{"compound": "alpha-Al2O3", "space_group": "R-3c", "system": "interstitial W, charge +1, spin 1/2, about Ci symmetry, nucleus: O with 4 Al at 1.87 to 2.14 Å and 1 W at 2.15 Å, 2.15 Å from the atom with the most spin, mean of 2 alike", "method": "r²SCAN on HSE06 geometries", "remark": "in a test radical the isotropic part was over 25% off the all-electron value", "Fermi contact hyperfine coupling a_iso of ¹⁷O [MHz]": -2.69, "uniaxial hyperfine constant b of the oxygen-17 nucleus (A∥ = a + 2b) [MHz]": -2.99}
{"compound": "alpha-quartz silica", "system": "As atom occupying a Si lattice site paired with the H interstitial, charge +1, spin 1/2, about C1 symmetry, nucleus: O with 2 Si at 1.60 to 1.61 Å, 4.13 Å from the atom with the most spin", "method": "hybrid DFT (HSE06)", "remark": "this charge is never the stable one", "Fermi contact hyperfine coupling a_iso of ¹⁷O [MHz]": -5.01, "uniaxial hyperfine constant b of the oxygen-17 nucleus (A∥ = a + 2b) [MHz]": -2.35, "¹⁷O nuclear quadrupole coupling e²Qq/h [MHz]": -5.15, "asymmetry of the EFG tensor": 0.28, "integrated spin magnetization in the atom's Voronoi volume [electrons]": 0.013, "site-projected net spin of s character (PAW sphere) [electrons]": 0.001}